Simulation summary

hexagonal Mg2InN (P63/mmc, No. 194)
functional: r2SCAN
magnetic moment per atom: 0.00 μ_B/atom

tetragonal VNi (P4/mmm, No. 123), (001) slab, spin polarization neglected
functional: r2SCAN
specific surface energy: 2.97 J/m²

orthorhombic Sc7Ni2Te2 (Imm2, No. 44)
functional: r2SCAN
crystallographic density Dx: 4.81 g/cc
formation energy ΔEcp relative to the most competing phases: 4 meV atom⁻¹
cohesive energy: 4.50 eV/atom
D(EF): 0.74 per eV per atom

Ba2Cu3Sn5 (Ibam), (021) surface
functional: r2SCAN
specific surface energy: 0.64 J/m²

ZrFe6Ge6 (P6/mmm)
functional: r2SCAN
crystallographic density Dx: 7.92 g/cc
formation energy ΔEcp relative to the most competing phases: -15 meV atom⁻¹
cohesive energy: 4.59 eV/atom
D(EF): 0.19 per eV per atom

monoclinic Li3Zn2SbO6 (C2/m, No. 12)
functional: r2SCAN
modulus of rigidity: 61 GPa
Young modulus: 155 GPa

trigonal SiAs4Te7 (P-3m1, No. 164)
functional: r2SCAN+D4
incompressibility: 36 GPa

rhombohedral CaAl2Se2S2 (R-3m, No. 166)
functional: r2SCAN+rVV10
enthalpy of formation: -1.46 eV/atom

orthorhombic Ag2CdGeS4 (Pmn21, No. 31)
functional: HSE06
lattice thermal conductivity κa at room temperature (Boltzmann transport, HSE06 hybrid functional): 1.29 W m⁻¹ K⁻¹
lattice thermal conductivity along the b axis at room temperature from the Boltzmann transport equation with HSE06: 0.95 W m⁻¹ K⁻¹
c-axis lattice thermal conductivity at room temperature from the Boltzmann transport equation with HSE06: 1.19 W m⁻¹ K⁻¹
phonon MFP at 50% of cumulative κL at room temperature from the HSE06 Boltzmann transport equation: 72.8 nm
Tr(κL)/3 of the isotope-pure crystal at room temperature from the phonon Boltzmann equation with HSE06: 1.15 W m⁻¹ K⁻¹
four-phonon scattering rate normalized to the total rate for heat-carrying phonons at room temperature (BTE at the HSE06 level): 24.6 %

kesterite Cu2ZnGeS4 (I-4)
functional: strained cells' levels (r2SCAN, without spin-orbit coupling)
electron DP constant: 6.3 eV

tetragonal In2SnTe (I-42d, No. 122)
functional: r2SCAN
remark: without scattering by electrons
r2SCAN phonon thermal conductivity in the a direction at room temperature from Boltzmann transport theory: 4.27 W m⁻¹ K⁻¹
component of the lattice thermal conductivity tensor along b at room temperature (DFT-r2SCAN, BTE): 4.27 W m⁻¹ K⁻¹
κL along c at room temperature (r2SCAN-BTE): 3.99 W m⁻¹ K⁻¹
isotopically pure average lattice thermal conductivity at room temperature (r2SCAN, BTE): 4.21 W m⁻¹ K⁻¹
lattice thermal conductivity along the most conductive direction at room temperature (BTE, r2SCAN): 4.27 W m⁻¹ K⁻¹

tetragonal Mn3Fe4 (I4/mmm, No. 139)
functional: r2SCAN
enthalpy of formation: 0.06 eV/atom

TiTcB2 (Pnma), (210) surface
functional: r2SCAN
specific surface energy: 2.83 J/m²

anti-PbCl2-type Rb2S, start: r²SCAN
functional: G0W0@r2SCAN
lowest direct r2SCAN+G0W0 bandgap: 4.06 eV
r2SCAN-based G0W0 direct–fundamental gap difference: 0.00 eV

monoclinic CsGaS3 (P21/c, No. 14), (110) slab
functional: r2SCAN
ionization potential (IP): 4.65 eV

spodumene (LiAlSi2O6)
functional: HSE06, of the electrons alone, at long wavelengths
birefringence: 0.016
RI: 1.647
experimental value: size of the birefringence 0.015 (spodumene, hiddenite gem variety), refractive index 1.68 (spodumene, at 589 nm, single value for birefringent crystal)